Computed values

Ag2CuS4Sb (I-42m, no. 121) / HSE06 / calculated least direct gap 0.95 eV / calculated band gap with spin-orbit coupling 0.94 eV / density 4.82 g/cm³ / energy above competing phases 25 meV/atom
Zr5C4 (R-3m) / r2SCAN / density 6.39 g/cm³ / energy above competing phases 51 meV/atom / cohesive energy 7.45 eV/atom / states at Fermi level 0.36 per eV per atom
Ca2F7Rb3 (P4_2/mnm, no. 136) / r2SCAN / calculated least direct gap 7.00 eV
O4ScW (P-1, no. 2) / r²SCAN+U (remark: the magnetic order is undecided) / net magnetic moment 0.17 μB/atom
Ag2GaInO4 (P2/m, no. 10) / r²SCAN+rVV10 / volume 13.2 Å³/atom
Cu2LaMg (10-10) surface (P6_3/mmc, no. 194) / r2SCAN / surface energy 1.11 J/m2
Ag7Ir3 (Cmmm, no. 65) / r2SCAN / density 13.23 g/cm³ / energy above competing phases 396 meV/atom / cohesive energy 3.75 eV/atom / states at Fermi level 0.52 per eV per atom
N8ScZr6 (Fm-3m, no. 225) / r2SCAN / formation energy -1.90 eV/atom
Ag2GeHgTe4 (I-42m, no. 121), neutral Ag-site vacancy (V_Ag) / r²SCAN+rVV10 / change of the net moment by a vacancy 0.00 μB
B2Li2Se5 (Cmcm, no. 63) / r²SCAN+rVV10 / net magnetic moment 0.00 μB/atom
Ir2Rh (Immm, no. 71) / r2SCAN / spin polarisation of the current, negative for the minority spin 0.00 % / lowest plasma frequency of any direction 7.98 eV / highest plasma frequency of any direction 9.12 eV / resistivity times mean free path 4.7 10⁻¹⁶ Ω m² / resistivity times mean free path, along the best axis 4.0 10⁻¹⁶ Ω m² / resistivity times mean free path, along the worst axis 5.2 10⁻¹⁶ Ω m²
Bi3Hf4Te (Pmmn, no. 59) / r²SCAN+rVV10 / density 11.85 g/cm³ / energy above competing phases -3 meV/atom / cohesive energy 5.03 eV/atom / states at Fermi level 0.41 per eV per atom
Cd2OTe (I-42d, no. 122) / HSEsol / volume 23.0 Å³/atom
Se4Sn3Sr (01-15) surface (R-3m, no. 166) / r2SCAN / surface energy 0.21 J/m2
Ba3O8Ta2 (R-3m, no. 166) / a fit to the RPA's screening (on r²SCAN's bands) / inverse range of the screening 1.36 Å⁻¹
ErNiAl4 (Cmcm) / r2SCAN / bulk modulus 103 GPa
Fe13Mn3 (101) surface (Amm2, no. 38) / r2SCAN / surface energy 2.38 J/m2
BiIIn2Se4 (Pnma, no. 62) / G0W0@r²SCAN (with r²SCAN's spin-orbit coupling added) / calculated least direct gap by G0W0 with spin-orbit coupling 2.03 eV / calculated excess of the least direct gap over the band gap by G0W0 with spin-orbit coupling 0.06 eV
O32SnZr15 (Im-3m, no. 229), non-spin-polarized / r2SCAN / density 6.30 g/cm³ / cohesive energy 7.27 eV/atom
Ba16O32YZr7 (P4/mmm, no. 123) / r²SCAN0 / density 6.03 g/cm³ / energy above competing phases 23 meV/atom
AlNdO4Sr (I4mm, no. 107) / r²SCAN+rVV10 / density-of-states mass of the electrons 0.55 mₑ / density-of-states mass of the holes 3.38 mₑ / electrons' least distance to the next band, among the states near their edge 1.74 eV / electron mass in the lightest direction 0.49 mₑ / electron mass in the heaviest direction 0.73 mₑ / distance from the electrons' edge to the other spin's 0.00 eV
orthorhombic CaHfO3 (Pnma) / PBEsol / mean surface energy of the equilibrium shape 1.35 J/m² / share of the equilibrium shape on its main form of face 41 % / flatness of the equilibrium shape 1.01 / elongation of the equilibrium shape 1.04 / sphericity of the equilibrium shape 0.94 / formation energy of a 5 nm particle -3.294 eV per atom
AlSiO3 (P-31m) / G0W0@r²SCAN / calculated band gap by G0W0 8.46 eV
GaInTe (P2_1/m, no. 11) / r²SCAN+rVV10 / density 6.07 g/cm³ / energy above competing phases 100 meV/atom / cohesive energy 2.92 eV/atom / states at Fermi level 0.10 per eV per atom